Computed values

According to r²SCAN, an O vacancy complexed with added nitrogen near the interface of a HfO₂ film with its Si(001) substrate (0.3 Å into the amorphous HfO2 from interface 1, the upper (001) face of Si against HfO2) (remark: one site in one model; includes a wider rearrangement of the stack; the same calculation in HSE06 missed its lab check) has a (+1/-1) charge transition level above the Si VBM of 0.33 eV.

At the HSE06 level, the hydrogen interstitial (H_i) in the vicinity of the Si(001)–SiO₂ interface (structural model 3) (5.6 Å inside a-SiO₂ from interface 1, coordinated by 1 O (q = +1) or 1 Si (q = -1)) (remark: one site in one model; a metastable level; a lower state of another sort isn't counted; its depth differs with its charge; this method missed its lab check) shows a (0/-1) charge transition level above the Si VBM of 0.34 eV, an E_c − E(0/-1), Si of 0.78 eV, a (0/-1) charge transition level above the VBM of amorphous SiO₂ of 4.11 eV and a conduction band minimum of amorphous SiO₂ minus the (0/-1) charge transition level of 3.36 eV.

At the TASK level, interstitial H near the Si(001)/Si₄O₅N₂ interface (Δz = 0.1 Å into Si from interface 1, 1 N bonded in the +1 state, 1 Si in the -1 state) (remark: one site in one model; a metastable level in HSE06; the same calculation in HSE06 missed its lab check) shows a (+1/0) charge transition level above the Si VBM of 0.90 eV and a (0/-1) charge transition level above the Si VBM of 0.42 eV.

At the TASK level, near-interface V_O in a Hf₀.₅Zr₀.₅O₂/SiO₂/Si(001) heterostructure (0.9 Å into the amorphous Hf0.5Zr0.5O2 from interface 3, the second interface of SiO2 with Hf0.5Zr0.5O2, at a site bonded to 1 Si + 2 Zr) (remark: one site in one model; the glass itself may hold the carrier; includes a wider rearrangement of the stack; not converged with the cell's size; a lower structure may be missing; the same calculation in HSE06 missed its lab check) shows a (+2/0) charge transition level above the Si VBM of 0.46 eV.

According to HSE06, a Si vacancy near the interface of Si3N4 on Si(001) (1.1 Å into the Si from interface 2, at a site bonded to 2 N + 2 Si) (remark: one site in one model; one charge is only metastable; includes a wider rearrangement of the stack; not converged with the cell's size; this method missed its lab check) has a (+2/+1) charge transition level above the Si VBM of 1.98 eV, an E_c − E(+2/+1), Si of -0.86 eV, a (+2/+1) charge transition level above the VBM of amorphous Si₃N₄ of 3.41 eV, a conduction band minimum of amorphous Si₃N₄ minus the (+2/+1) charge transition level of 1.03 eV, a (+1/0) charge transition level above the Si VBM of -0.54 eV and an E_c − E(+1/0), Si of 1.67 eV.

At the HSE06 level, a Si dangling bond (backed by three Si) near the interface of HfO2/nitrided SiO2 on Si(001) (interface 4 (lower Si(001) face in contact with SiO₂), 0.5 Å into the Si) (remark: one site in one model; this method failed its lab check) shows a (0/-1) charge transition level above the Si VBM of 0.92 eV, an E_c − E(0/-1), Si of 0.20 eV, a (0/-1) charge transition level above the VBM of amorphous HfO₂ of 4.06 eV, a conduction band minimum of amorphous HfO₂ minus the (0/-1) charge transition level of 1.50 eV, a (0/-1) charge transition level above the VBM of amorphous SiO₂ of 4.88 eV and a conduction band minimum of amorphous SiO₂ minus the (0/-1) charge transition level of 2.60 eV.